dissociative attachment of a free electron to FCN (gas phase, products CN⁻ and F), parent molecule: cyanogen fluoride | PBE0-D3(BJ)//ωB97X-D3(BJ) (remark: not checked against measurements) | thermochemical threshold energy at 0 K: 1.52 eV
tetragonal P42/nmc HfO2 with Ge substituting 18.8% of the cations, stress-free, one quasi-random Hf26Ge6O64 cell | GGA-PBEsol (remark: not checked against measurements; the tetragonal cell is distorted, and is tetragonal only on average) | mean optical permittivity: 5.01
Y-doped polar orthorhombic ZrO2 (Pca2₁) with Y on 6.25% of cation sites and charge-compensating vacancies on 1.56% of O sites, (111) film at -2% biaxial strain, one quasi-random Zr30Y2O63 cell, uniform polarization reversal with the polar and spacer layers swapping roles | r²SCAN (remark: the same calculation in r2SCAN+rVV10 missed its lab check; real films switch at far lower fields) | intrinsic coercive field from the path's steepest slope (forward): 6.7 MV/cm | intrinsic coercive field from the path's steepest slope (backward): 4.2 MV/cm
the reaction SiCl2SiCl3* → SiCl3* + SiCl2* on Si-terminated tetragonal MoSi2(112) | harmonic transition-state theory on RPBE//rev-vdW-DF2 (remark: only an estimate, as no saddle converged) | log10 of the forward rate constant in s⁻¹ (200 °C): 1.7 | log10 of the forward rate constant in s⁻¹ (300 °C): 3.5 | log10 of the forward rate constant in s⁻¹ (400 °C): 4.8 | log10 of the backward rate constant in s⁻¹ (300 °C, per site at unit coverages): 0.5
freestanding (100)-oriented tetragonal HfO2 (P42/nmc) thin film with a thickness of 8 cation layers, indexed on a 3.6 × 3.6 × 5.2 Å cell, with 3 × (O replaced by NH) on each face per 37 Å² cell | r2SCAN+rVV10 (remark: not checked against measurements; it may have no barrier to the lower form; only metastable) | surface energy (mean of both faces, relative to the crystal and free NH3 and H2O at 0 K): 3.09 J/m2 | energy relative to the bulk monoclinic (P21/c) phase and free NH3 and H2O at 0 K: 1015.5 meV per cation | energy above the lowest structure found for this film: 37 meV per cation
Cu2O (Pn-3m), vacancy of O next to interstitial H, charge +1, D2d but nearly Td symmetry, local vibrational mode: the highest of 2, 2-fold degenerate | r²SCAN (remark: the H fills the vacancy) | share of the mode's kinetic energy (on the defect's H): 0.99
amorphous SiO2 with a surface Si-CH3 density of 4.1 nm⁻², N atom (in a molecule with no bond to the surface; bonded to H, N and C; donating an H bond to O) of intact adsorbed benzotriazole, coverage 0.69 per nm² | r2SCAN on r2SCAN+rVV10 geometries (remark: one small patch, and a learned potential made the glass) | Bader charge of N (ground state): -0.92 e | Bader charge of N (with the core hole, counting its charge): -0.99 e | adsorbate's gain of Bader electrons with the core hole (which overstates the charge transfer): 0.08
otherwise clean GaN(10-10), reaction Al(CH3)2* → AlCH3* + CH3* (decomposition of an adsorbed fragment; the group's CH3 moves to a surface Ga atom that is three or more bonds from its site, and its Al atom bonds to a surface N atom that is two bonds from its site) at two bonded surface atoms (Ga-H and N-Al(CH3)2), 1.32 nm² cell | rev-vdW-DF2//r2SCAN+rVV10 (remark: not checked against measurements) | reaction energy: -0.56 eV
reaction Ir(acac)(CO)2(g) + [Al(N(CH3)2)3]2(g) → IrAl(s) + Al(N(CH3)2)2(acac)(g) + 2 HN(CH3)2(g) + 2 CH3NCH2(g) + 2 CO(g), acac: acetylacetonate | r2SCAN+rVV10//rev-vdW-DF2 (remark: this method missed its lab check, putting depositions too far uphill) | electronic reaction energy: 2.87 eV | reaction free energy with each gas at 1 bar (200 °C): -1.43 eV | reaction free energy with each gas at 1 bar (300 °C): -2.24 eV | reaction free energy with each gas at 1 bar (400 °C): -3.05 eV
a-InGaZnO4 (low density, 5.53 g/cc), O atom (bonded to 1 In, 1 Ga and 1 Zn at 1.85 to 2.08 Å), defect-free, quenched sample 4 | LAK on r2SCAN geometries (remark: such values missed their lab check; a learned potential made the glass) | quadrupole coupling C_Q of ¹⁷O: 3.41 MHz
amorphous 1:3:2 indium-gallium-zinc oxide, O atom (bonded to 1 In, 2 Ga and 1 Zn; to 1 In, 1 Ga and 1 Zn without the defect; 3.65 Å from the defect) at an O vacancy (charge +2; the missing O was bonded to 3 Ga; nearest metals Ga at 1.7 Å, Ga at 1.9 Å, Zn at 3.1 Å, Zn at 3.3 Å and Ga at 3.4 Å) | LAK on r2SCAN geometries (remark: such values missed their lab check; a learned potential made the glass; includes a lasting rearrangement of the glass) | quadrupole coupling C_Q of ¹⁷O: 4.06 MHz
GaMe3 adsorbed on fluorinated α-Al2O3(0001), with 15.3 bridging F per nm², coverage 0.73 per nm², intact | r2SCAN+rVV10 | net Bader charge on the adsorbate: 0.03 e | vacuum level shift on adsorption: 0.03 eV
gas-phase ion-pair formation e⁻ + SnMe2(NH2)2 → SnMe2(NH2)⁺ + NH2⁻ + e⁻ | ωB97M-V//ωB97X-D3(BJ) (remark: not checked against measurements) | thermochemical threshold energy at 0 K: 8.74 eV
m-Hf0.5Zr0.5O2 (001) slab in vacuum (P21/c, 6 cation layers), Hf and Zr in alternate planes, with 2 × (O replaced by 2 F) on each face per 27 Å² cell | r2SCAN+rVV10 (remark: not checked against measurements; the k-mesh can miss a band edge) | electron affinity (from the bulk band edge, mean of both faces): 5.10 eV
fourth transition state in the aqueous cleavage of the Si-O bond of SiF3-OB(OH)3⁻ (a cluster model of borosilicate glass) by H3PO4, 3 further explicit waters, etchant at 1 mol/L, associative path; at this point: 2 H transfers | B3LYP-D4/C-PCM | Si-O distance (bond to the leaving group): 1.846 Å | magnitude of the imaginary frequency: 591 cm-1
slab model of the orthorhombic Pca21 ZrO2 (011) surface (free-standing, 8 cation layers), polar axis c, at +1.5% biaxial strain, bare, faces named by its polarization as cut | r2SCAN+rVV10 (remark: not checked against measurements; the film left that phase as it relaxed, and what it became depends on the search) | excess energy per surface area (mean of both faces, relative to the equally strained crystal): 1.578 J/m² | energy relative to the bulk monoclinic (P21/c) phase without strain: 530.8 meV per cation | vacuum level at the polarization's positive face minus that at its negative face: 0.01 eV
H loss from cyclo[CH(O)CHCHCHCH]* to the surface, giving cyclo[CCHCH(O)CHCH]* + H*, on Ru(10-11) | harmonic transition-state theory on rev-vdW-DF2 (remark: this method missed its lab check on barriers) | log10 of the forward rate constant in s⁻¹ (200 °C): 8.2 | log10 of the forward rate constant in s⁻¹ (300 °C): 9.1 | log10 of the forward rate constant in s⁻¹ (400 °C): 9.7 | log10 of the backward rate constant in s⁻¹ (300 °C, per site at unit coverages): 7.4
bare Si0.5Ge0.5(100), with buckled dimers (p(2×2)), one impact of a neutral 25 eV Ar atom, incident along the normal, on a line that passes 0.68 Å from Ge 4.4 Å below the top and 1.25 Å from Si 5.8 Å below the top, slab at 0 K, at the moment of the greatest force on the projectile | PBEsol on r2SCAN geometries (remark: not checked against measurements; one trajectory, not a mean) | potential energy (relative to the slab at rest and the projectile far away): 16.30 eV
tetragonal (P42/nmc) HfO2 with Ca on 3.12% of the cation sites and compensating vacancies on 1.56% of the O sites, clamped to the polar phase's (001) plane at -2% biaxial strain, in its own lowest orientation, one quasi-random Hf31CaO63 cell | HSE06 on r2SCAN+rVV10 geometries (remark: the same calculation in r2SCAN+rVV10 missed its lab check) | energy relative to the polar Pca21 film: 50.0 meV per formula unit
non-crystalline SiOCN with 11 atom % H (represented by Si40O40N18C10H14), reaction Si-C + H2 → Si-H + H-C of one molecule with one Si-C bond, lowest found in a search over such bonds | PBE0-D3(BJ) on r2SCAN+rVV10 geometries (remark: the same calculation in r2SCAN+rVV10 missed its lab check on reaction energies; the glass is a bond-switching model) | reaction energy (from the free gas and the empty glass, negative if favourable): -2.35 eV
amorphous 4:2:3 indium-gallium-zinc oxide, 11 O atoms (those within 4 Å of the defect) at an O vacancy (charge +2; the missing O was bonded to 4 In; nearest metals In at 2.3 Å, In at 2.3 Å, In at 2.6 Å, In at 2.6 Å and In at 3.3 Å) | r²SCAN (remark: not checked against measurements; a learned potential made the glass; without the cell's charged background, about 0.2 eV higher per unit of positive charge) | mean initial-state O 1s binding-energy shift (relative to the same atoms without the defect): 0.33 eV
wurtzite-type AlN with antimony substituted on 8.33% of the cation sites, stress-free, one quasi-random Al44Sb4N48 cell | r2SCAN+rVV10 | density: 3.731 g/cm³ | effective polar phonon frequency (perpendicular to c): 580 cm-1 | effective polar phonon frequency (along c): 522 cm-1
polar orthorhombic (Pca21) ZrO2 with Ga on 6.25% of the cation sites and Ta on 6.25% of the cation sites, stress-free, one quasi-random Zr28Ga2Ta2O64 cell, uniform polarization reversal with oxygen crossing the cation planes, through Pbcm | r2SCAN+rVV10 | mean travel of the anions relative to the cations: 0.753 Å | effective charge of an anion over its travel: -2.02 e
amorphous GaZnO_x (Ga/Zn = 2/1), O atom (bonded to 3 Ga at 1.88 to 1.91 Å), defect-free, quenched sample 2 | LAK on r2SCAN geometries (remark: such values missed their lab check; a learned potential made the glass) | quadrupole coupling C_Q of ¹⁷O: 5.95 MHz